Simulation summary

According to DFT-r2SCAN, TbRhAl$_2$ (space group Cmcm) (remark: 4f moments left out) has a net magnetic moment μ of 0.0 μB per atom.
According to DFT-r2SCAN, AgGeTeO$_6$ (space group C2) has a net magnetic moment μ of 0.0 μB per atom.
According to DFT-r2SCAN, Co$_5$Pd$_{10}$B (space group I4) has a net magnetic moment μ of 0.8 μB per atom.
At the DFT (LDA) level, PtSbAs (space group Pnma) shows a net magnetic moment μ of 0.0 μB per atom.
According to DFT-r2SCAN, Zr$_3$Pt$_2$N$_2$ (space group R$\bar{3}$m) has a net magnetic moment μ of 0.0 μB per atom.
At the DFT-r2SCAN level, Sc$_3$FeC$_4$ (space group Immm) shows a net magnetic moment μ of 0.1 μB per atom.
According to r2SCAN+rVV10, Mg$_3$In$_2$Cl$_8$ (space group R$\bar{3}$m) has a net magnetic moment μ of 0.0 μB per atom.
According to r2SCAN+rVV10, BaSr$_3$In$_2$O$_6$Cl$_2$ (space group Pm) has a net magnetic moment μ of 0.0 μB per atom.
At the DFT-PBEsol level, TaPd$_3$Te (space group Amm2) shows a net magnetic moment μ of 0.0 μB per atom.
At the DFT-r2SCAN level, AgTh2V3O12 (space group I41/amd) shows a net magnetic moment μ of 0.0 μB per atom.
According to r2SCAN+U, Ba$_5$V$_3$O$_{13}$ (space group P6$_3$/m) has a net magnetic moment μ of 0.0 μB per atom.
According to DFT-r2SCAN, CsK3Mg4F12 (space group Cmcm) has a net magnetic moment μ of 0.0 μB per atom.
At the DFT-r2SCAN level, Ta$_4$Ni$_7$Al$_4$ (space group P$\bar{4}$3m) shows a net magnetic moment μ of 0.0 μB per atom.
According to DFT-r2SCAN, TaNi$_4$Be (space group P4/nmm) has a net magnetic moment μ of 0.0 μB per atom.
According to DFT-r2SCAN, HfZrTiSi$_4$SbSe (space group Pmm2) has a net magnetic moment μ of 0.0 μB per atom.
According to r2SCAN+rVV10, Cs$_2$Nb$_3$Sb$_3$ (space group P$\bar{6}$m2) (remark: the magnetic order is undecided) has a net magnetic moment μ of 0.0 μB per atom.